Task: estimate the PET-MAD-S 1.6 (machine-learned potential) result for Zn substituting for Al (ZnAl) in Li2AgAl (F-43m, No. 216) (1 in 8).
Answer: substitution energy E_sub 0.03 eV

Task: estimate the GGA-PBEsol result for the (010) surface of TlVO3 (Pbcm) (21.9 Å film).
Answer: surface energy per unit area 0.23 J m⁻²

Task: estimate the LAK result for Ta2Si (I4/mcm).
Answer: electronic DOS in a window of about ±0.4 eV centered on the Fermi energy 0.502 states/eV per atom

Task: estimate the GGA-PBE result for the (10-10) surface plane of NaInO2 (R-3m, No. 166) (5.7 Å film).
Answer: EA 5.05 eV

Task: estimate the LDA result for a neutral Te vacancy defect (VTe) (next to 3 Sb) in SnBiSbTe4 (R3m, No. 160) (28-atom cell, from the pure elements) (remark: doubtful: it includes the strain energy of another functional's geometry).
Answer: defect formation energy 1.83 eV

Task: estimate the PBE+D3(BJ) result for Sc substituting for Ta (ScTa) in TaWS4 (P-3m1, No. 164) (1 in 6).
Answer: substitution energy E_sub 0.00 eV

Q: What does PET-OMAD-S (machine-learned potential) give for ordered CdSe0.75S0.25 (P-43m, No. 215)?
A: The formation energy from the elements is -0.58 eV atom⁻¹.

Task: estimate the GGA-PBE result for the (010) surface of MnRuP2 (Pmc21) (6.1 Å film).
Answer: ⟨d_NN⟩ 2.238 Å, separation of the film's two opposite outermost atomic planes 5.036 Å and shortest interatomic distance d_min 2.222 Å

Task: estimate the GGA-PBE result for the (100) surface plane of W3Ge2Si4 (Fmm2, No. 42) (4.6 Å film).
Answer: electronic DOS in a window of about ±0.2 eV centered on the Fermi energy 0.623 states/eV per atom

Q: What does GGA-PBEsol give for SnPb3F8 (Pm-3m, No. 221) (remark: doubtful: the cell and its end members may not have kept one structure)?
A: The ΔE_mix vs. Fm-3m PbF2 and Fm-3m SnF2 is 0.301 meV/atom.

Q: What does LDA give for the (010) surface of RuWO5 (Amm2) (7.8 Å film)?
A: The electronic DOS in a window of about ±0.2 eV centered on the Fermi energy is 0.213 states/eV per atom.

Q: What does r²SCAN give for the (110) surface plane of B2 IrGa (10.8 Å film)?
A: The E_vac − E_F is 5.07 eV.

Q: What does PET-MAD-S 1.6 (machine-learned potential) give for Ti2VC2N (I4mm, No. 107)?
A: The average volume per atom is 9.6 Å3/atom.

Task: estimate the PET-MAD-S 1.6 (machine-learned potential) result for the (11-20) surface plane of MoRu (P-6m2, No. 187) (6.9 Å film).
Answer: surface energy per unit area 2.90 J m⁻²

Q: What does r2SCAN+SOC give for La substituting for Th in ThWB4 (Cmmm) (1 in 4) (remark: doubtful: it includes the strain energy of another functional's geometry)?
A: The substitution energy E_sub is 0.43 eV.

In experiments on ZnO (P63mc), the formation enthalpy is -348 kJ/mol (298 K).
Task: estimate the SevenNet-0 (machine-learned potential) result for rock-salt ZnO (Fm-3m, No. 225).
Answer: formation energy from the elements -1.34 eV atom⁻¹

Q: What does r²SCAN give for a sheet of BiCrS2Br2 (Pmm2) (2 layers)?
A: The spin polarization around the Fermi energy is 99.56 % and the largest on-site spin moment is 3.124 Bohr magnetons.

Q: What does GGA-PBEsol give for the (11-20) surface of ReRu (R-3m) (5.4 Å film)?
A: The ⟨d_NN⟩ is 2.558 Å, the separation of the film's two opposite outermost atomic planes is 3.702 Å and the shortest interatomic distance d_min is 2.545 Å.

Task: estimate the r²SCAN result for TiTaC2 (P4/mmm, No. 123).
Answer: a-axis length 3.118 Å and lattice parameter c 4.400 Å

Task: estimate the PBE+D4 result for the (010) surface of Na2LiN3O6 (Imm2) (5.1 Å film).
Answer: IP 5.04 eV

Q: What does GGA-PBEsol give for Ge substituting for Al (GeAl) in Fe2AlO4 spinel (1 in 4)?
A: The electronic DOS in a window of about ±0.4 eV centered on the Fermi energy is 0.430 states/eV per atom, the spin polarization around the Fermi energy is -81.86 %, the total spin magnetic moment of the cell is 35 Bohr magnetons and the largest on-site spin moment is 3.760 Bohr magnetons.

Task: estimate the r²SCAN result for the (11-20) surface of alpha-MoB2 (P6/mmm) (9.1 Å film).
Answer: ⟨d_NN⟩ 1.942 Å, separation of the film's two opposite outermost atomic planes 7.689 Å and shortest interatomic distance d_min 1.689 Å

Task: estimate the LDA result for a neutral Sn vacancy defect (VSn) in MoSn2 (P6222, No. 180) (27-atom cell) (remark: doubtful).
Answer: total spin magnetic moment of the cell 0.433 Bohr magnetons and largest on-site spin moment 0.052 Bohr magnetons

Task: estimate the HSE06+D3(BJ) result for Bi2Sb2S3TeSe2 (Pm).
Answer: calculated band gap 0.74 eV